Ga2Al2As3Sb (R3m) by HSE06 => calculated width of the largest electronic gap close to E_F 0.450 eV, calculated energy gap between occupied and unoccupied states 0.450 eV
Ge (P43212), (001) surface, 5.4 Å film, hydrogen-capped by PBEsol => EA 3.45 eV
Ta2O5 (Cmmm), (100) surface, 9.7 Å film by PBE => γ_surf 0.70 J/m²
Ni6GaSi (P4/mmm), platinum-on-nickel substitution (Pt_Ni) (next to 8 Ni and 4 Si), 8.33% Pt substitution by RPBE (remark: doubtful) => electronic DOS in a window of about ±0.4 eV centered on the Fermi energy 0.702 states/eV per atom, spin polarization around the Fermi energy -25.31 %
SnGeSiN4 (Cm), neutral germanium antisite on the tin site (Ge_Sn), supercell size: 28 atoms, reference: pure elements by TPSS (remark: doubtful: it includes the strain energy of another functional's geometry) => ΔE_f -0.87 eV
CdHgS2 (R3m) by SCAN => calculated band gap E_g 0.37 eV
GaInAsSb(11-20) slab (R3m), 8.6-Å-thick slab by PBEsol => EA 3.92 eV
HfZrAl6 (I4mm) by PBEsol => electronic DOS in a window of about ±0.4 eV centered on the Fermi energy 0.275 states/eV per atom, modulus of rigidity (Hill average) 87.39 GPa, aggregate Young's modulus Y (VRH) 207.5 GPa, c11 216.8 GPa, c12 69.83 GPa, c13 52.07 GPa